Computed values

At the HSE06 level, the (100) surface of Ta4Co5 (No. 139) (d_slab = 8.0 Å) shows a calculated electronic band gap of 0.00 eV. At the PBEsol+DMFT level, Cl on the Br site (Cl_Br) (5-fold site) in Li2MnBr4 (No. 65) (1 of 16 replaced) shows a maximum long-time d-shell magnetic moment in the paramagnetic phase of 4.871 Bohr magnetons and a maximum instantaneous local moment of a d shell of 4.883 Bohr magnetons. According to PBEsol, the (110) surface of Y5RuAg4 (No. 123) (d_slab = 9.9 Å) has a surface energy σ of 1.15 J/m². At the HSE06 level, Bi2GeO5 (No. 36) shows a calculated electronic band gap of 3.72 eV. Measurements on Bi2GeO5 (orthorhombic, Cmc21) find an optical gap of 3.35 eV (powder, nanostructure, from absorption edge near 370 nm, nanosheet microflowers, UV-vis diffuse reflectance).